HSE06 gives Si replacing Ga paired with Fe replacing Ga in beta-Ga₂O₃ (charge +1, spin 5/2, on the Ga site with 4 O at a mean 1.84 Å and the Ga site with 6 O at a mean 2.00 Å, about Cs symmetry) a net unpaired spin on all iron atoms combined of 4.32 electrons, a net unpaired spin on all gallium atoms combined of 0.03 electrons, a net unpaired spin on all oxygen atoms combined of 0.65 electrons and a net unpaired spin on all silicon atoms combined of 0.00 electrons. PBEsol ΔSCF on r2SCAN+rVV10 geometries predicts that a Sn atom (in C6H18N3Sn; bonded to 3 N, and to 2 O of the surface) of the adsorbed product of the step Sn(NMe2)4 → Sn(NMe2)3* + NMe2* on bare wurtzite ZnO(10-10) (coverage 0.75 per nm²) (remark: not checked against measurements; the product may have lower forms) has a ΔBE of Sn 3d5/2 vs. 4-fold N-coordinated Sn in gas-phase Sn(N(CH3)2)4 of 0.51 eV. ωB97M-V//r2SCAN+rVV10 gives the reaction Zn(CH3)* + F* + CH4(g) → Zn(CH3)2* + HF(g) at a top Zn atom (originally bonded to 5 F) on ZnF₂(101) (1.32 nm² cell) (remark: not checked against measurements; a state may be metastable) an energy of reaction for ligand uptake of 2.20 eV. harmonic transition-state theory on RPBE//rev-vdW-DF2 predicts that the reaction Ru(CH3)Cp(CO)2* → Ru(CH3)(CO)2* + (Cp)* on Ru(0001) precovered with 10.1 H per nm² (1.59 nm² cell) (remark: the search may have missed a lower arrangement of the layer; DFT didn't follow the whole path; may be too fast, as any rise to the separated fragments isn't counted) has a log10(k_f/s⁻¹) at 200 °C of 4.4, a log10(k_f/s⁻¹) at 300 °C of 6.1, a log10(k_f/s⁻¹) at 400 °C of 7.4 and a log10 of the probability of reaction per impinging gas molecule at 300 °C, provided the layer does not block it of -13.3. ωB97X-D3(BJ) gives the pre-reactive complex for gas-phase ligand exchange between IrCl₃ and SiH₂I₂ to form IrCl₂I and SiH₂ClI (triplet) a spin density summed over the first reactant's atoms of 1.71. LAK with a full core hole on r2SCAN geometries gives an O atom (neighbours Ga at 1.87 Å (which has 4 O), Zn at 1.99 Å (4 O), Zn at 2.12 Å (4 O), Zn at 2.16 Å (4 O)) in amorphous Ga-Zn oxide (Ga:Zn = 1:2) (defect-free, quenched sample 1, 1 eV broadening, energy scale calibrated to ZnO's measured peak) (remark: such values missed their lab check; a learned potential made the glass) a rising-edge energy at 0.25 Mb in the O K-edge absorption spectrum of 532.48 eV, a centroid energy of the O K-edge absorption spectrum between 528 and 548 eV of 538.15 eV, an O K-edge XANES peak energy (peak 1 of 2) of 533.8 eV and an O K-edge absorption peak energy (2nd of 2 peaks) of 543.9 eV. r2SCAN with semicore states gives a Ga atom (bonded to 4 O at 1.81 to 1.91 Å) in amorphous In-Ga oxide (In:Ga = 1:2) (defect-free, quenched sample 7) (remark: such values missed their lab check; a learned potential made the glass) a C_Q(⁷¹Ga) of 28.2 MHz. r2SCAN ΔSCF on r2SCAN+rVV10 geometries gives a surface Ta atom (bonded to 5 N, and to Cl of the adsorbate; 0.5 Å below the adsorbate-free surface's top heavy atom; one of 4 alike) beside reacted GeCl4 (split into Cl2Ge (on Ta) and 2 × Cl (on Ta)) on distorted form of the adsorbate-free c-TaN(100) surface (coverage 0.65 per nm²) (remark: its lab check passed, but had no case like this; the thin slab distorts; the surface is metastable, as it has a lower form; the slab is probably too thin, so it may be 0.4 eV off; its calibration, in a metal, may not carry over; other products may be lower) a Ta 4f7/2 binding energy (referenced to the Fermi level, calibrated to one measured line) of 24.09 eV. r2SCAN+rVV10//rev-vdW-DF2 gives the reaction HCOOH* → CHOH* + O* on Ir(211) precovered with 1.6 hfac per nm² (1.82 nm² cell, hfac: hexafluoroacetylacetonate) (remark: the same calculation in rev-vdW-DF2 missed its lab check on clean surfaces' barriers; the clean surface's cell may differ in width) a ΔE_TS relative to the clean surface (gas-phase reference for both) of -0.03 eV. HSE06 ΔSCF on r2SCAN+rVV10 geometries gives a Si atom (in Cl5Si2; bonded to 3 Cl and Si) of reacted Si2Cl6 (split into Cl5FSi2 (with F from the slab, on Hf) and Cl (on Hf)) on F-terminated amorphous HfO₂ (6.7 F nm⁻²) (coverage 0.84 per nm²) (remark: its lab check passed, but had no case like this; one small patch, and a learned potential made the glass; the surface is metastable, as it has a lower form; other products may be lower) a BE(Si 2p3/2) relative to E_vac of the surface prior to adsorption (single-line experimental calibration) of 109.23 eV. RPBE//rev-vdW-DF2 gives SiCl₄* on Si-terminated tetragonal MoSi₂(112) with Cl* preadsorbed at 8.1 nm⁻² (1.24 nm² cell) (remark: the same calculation in rev-vdW-DF2 missed its lab check on clean surfaces; the surface itself rearranges; the layer has a lower arrangement that the search missed; may include a further rebuilding of the surface) an energy of adsorption (negative = exothermic) of 0.17 eV and a change in E_ads with respect to the pristine surface (positive = less strongly bound) of -0.05 eV. r2SCAN predicts that a Ga atom (bonded to 4 O; 3.68 Å from the defect) at an O vacancy (charge 0; the missing O was bonded to 3 Ga; nearest metals Ga at 1.5 Å, Ga at 1.5 Å, Ga at 3.4 Å, Ga at 3.7 Å and Ga at 3.7 Å) in amorphous In-Ga-O with In:Ga = 1:5 (remark: not checked against measurements; a learned potential made the glass; includes a lasting rearrangement of the glass; with the core hole its sign may differ) has a Ga 1s binding energy shift without final-state effects, relative to the Ga average in the defect-free film of 0.20 eV and a Ga 1s binding energy shift without final-state effects, relative to the same atom in the absence of the defect of -0.05 eV. r2SCAN with HSE06 band edges gives Ni on Li's site in ferroelectric LiTaO3 (space group R3c) (remark: a charge may not be stable; this method missed its lab check on levels) an E_ZPL (electron capture, initial charge +2) of 3.78 eV, a Franck-Condon shift d_FC for capture of an electron by a center of charge +2 of 1.26 eV, an average phonon energy ⟨ħω⟩ for electron trapping at a defect of charge +2 of 69 meV, a lower bound on the Huang–Rhys factor S for electron capture in charge state +2 of 18.3, a classical barrier for nonradiative electron capture in the +2 charge state of 1.26 eV and an emission linewidth at 300 K for electron capture by the +2 charge state of 0.74 eV. r2SCAN on HSE06 geometries gives vanadium replacing Si paired with P replacing Si in 4H-SiC (space group P6₃mc) (4H polytype, charge 0, spin 1, on the quasi-cubic site of Si and the quasi-cubic site of Si, about C1 symmetry, nucleus: Si with 4 C at 1.84 to 1.90 Å, 3.09 Å from the atom with the most spin) a local spin population from Voronoi analysis of 0.011 electrons. DD-RSH-CAM predicts that Bi replacing Al in ordered AlSb₀.₁₂₅As₀.₈₇₅ (space group F4̄3m) (an ordered alloy, on the 16e site with 4 As neighbours at a mean 2.48 Å) has an E_ZPL (electron capture, initial charge +1) of 0.97 eV, a Franck-Condon shift d_FC for capture of an electron by a center of charge +1 of 0.15 eV, an average phonon energy ⟨ħω⟩ for electron trapping at a defect of charge +1 of 32 meV, a lower bound on the Huang–Rhys factor S for electron capture in charge state +1 of 4.7, a classical barrier for nonradiative electron capture in the +1 charge state of 1.10 eV and a luminescence band maximum for radiative capture of an electron by the defect with charge +1 of 0.82 eV. r2SCAN+rVV10 gives an O atom (in C10H28GeO2SbSi2; bonded to C and Ge; accepting an H bond from O; one of 2 alike) of the adsorbed product of the step O-Ge(OEt)3* + Sb(SiMe3)3 → O-Ge(OEt)2(Sb(SiMe3)2)* + SiMe3(OEt) (earlier: Ge(OEt)4 binds at O-H and loses OEt as EtOH) on SiO₂(101) (α-cristobalite, single SiOH: 4.9 nm⁻²) (coverage 0.61 per nm²) (remark: the product may have lower forms) a d_O-C of 1.44 Å, a d_O-Ge of 1.80 Å, a H···A distance as acceptor A in O–H···A of 1.78 Å and a height along the surface normal, measured from the adsorbate-free slab's topmost heavy atom of 1.9 Å.